Computed values

1. decomposition of adsorbed CH3C to adsorbed CH3 and adsorbed atomic carbon on the Ir(100) surface: optB88-vdW//rev-vdW-DF2 (remark: the same calculation in rev-vdW-DF2 missed its lab check) activation barrier from the adsorbed reactant 1.47 eV
2. H2O* → OH* + H* on Mo(321) precovered with 7.2 Br/nm², in-plane cell area 1.11 nm²: optB88-vdW//rev-vdW-DF2 (remark: the same calculation in rev-vdW-DF2 missed its lab check on clean surfaces' barriers) activation barrier from the adsorbed reactant 0.57 eV, reverse activation barrier from the separately adsorbed products 1.82 eV, energy of the transition state less that on the clean surface, both relative to the gas 0.31 eV
3. reaction Rh(hfac)(CO)2* → Rh(CO)2* + hfac* on Rh(111) precovered with 5.7 CO per nm², 1.57 nm² cell, hfac: hexafluoroacetylacetonate: RPBE//rev-vdW-DF2 (remark: the barrier may be too high, as the path starts above the reactants' lowest state; the reactant is unbound in this method, so this means little) activation barrier from the adsorbed reactant 1.01 eV